[r2SCAN+U] AgCrP2O8 [P-1], temperature: 600 K: median speed of heat-carrying phonons along the highest-κ direction = 2.3 km/s, median lifetime of heat-carrying phonons along the direction of highest thermal conductivity = 3.7 ps
[r²SCAN] Ga2MgBa2P4 [C2/m], temperature: 300 K: median velocity of phonons carrying heat along the worst-conducting direction = 1.6 km/s, τ_median of heat carriers along the axis of smallest κ = 12 ps
[r²SCAN] Li2Na2B2O5 [Cmcm], temperature: 300 K: median speed of heat-carrying phonons along the highest-κ direction = 2.6 km/s, median lifetime of heat-carrying phonons along the direction of highest thermal conductivity = 0.79 ps
[r²SCAN] Al4GeO8 [C2/m], temperature: 600 K: median velocity of phonons carrying heat along the worst-conducting direction = 3.1 km/s, τ_median of heat carriers along the axis of smallest κ = 5.4 ps
[r²SCAN] Nb3LiO8 [Cm], temperature: 300 K: median speed of heat-carrying phonons along the highest-κ direction = 2.8 km/s, median lifetime of heat-carrying phonons along the direction of highest thermal conductivity = 3.8 ps
[r2SCAN+rVV10] MnTl2GeTe4 [I-42m], temperature: 300 K: median speed of heat-carrying phonons along the highest-κ direction = 1.0 km/s, median lifetime of heat-carrying phonons along the direction of highest thermal conductivity = 2.4 ps
[r2SCAN+U] Rb2KNi2F7 [I4/mmm], at 300 K: median velocity of phonons carrying heat along the worst-conducting direction = 1.8 km/s, τ_median of heat carriers along the axis of smallest κ = 17 ps
[r²SCAN] Bi2YO4I [P4/mmm], temperature: 600 K: median velocity of phonons carrying heat along the worst-conducting direction = 1.6 km/s, τ_median of heat carriers along the axis of smallest κ = 17 ps
[r²SCAN] La2(CN2)NCl [Cmmm], at 600 K: median velocity of phonons carrying heat along the worst-conducting direction = 1.7 km/s, τ_median of heat carriers along the axis of smallest κ = 4.3 ps
[r²SCAN] BaSiN2 [Cmce], temperature: 300 K: median velocity of phonons carrying heat along the worst-conducting direction = 1.8 km/s, τ_median of heat carriers along the axis of smallest κ = 24 ps
[r2SCAN+rVV10] ThHTeI [R3m], at 300 K: median speed of heat-carrying phonons along the highest-κ direction = 1.7 km/s, median lifetime of heat-carrying phonons along the direction of highest thermal conductivity = 24 ps
[r2SCAN+U] MnPdAsO6 [C2/c], at 300 K: median velocity of phonons carrying heat along the worst-conducting direction = 1.9 km/s, τ_median of heat carriers along the axis of smallest κ = 11 ps
[r2SCAN+U+rVV10] CdI2-type NiO2, temperature: 300 K: median velocity of phonons carrying heat along the worst-conducting direction = 1.5 km/s, τ_median of heat carriers along the axis of smallest κ = 40 ps
[r²SCAN] MnCo2Se4 [C2/m], temperature: 300 K: median speed of heat-carrying phonons along the highest-κ direction = 1.8 km/s, median lifetime of heat-carrying phonons along the direction of highest thermal conductivity = 6.2 ps
[r²SCAN] Nb2SrO4 [Pbcm], temperature: 600 K: median velocity of phonons carrying heat along the worst-conducting direction = 2.9 km/s, τ_median of heat carriers along the axis of smallest κ = 8.0 ps
[r2SCAN+rVV10] Ga2BiSe4 [P4/nnc], temperature: 600 K: median speed of heat-carrying phonons along the highest-κ direction = 1.5 km/s, median lifetime of heat-carrying phonons along the direction of highest thermal conductivity = 12 ps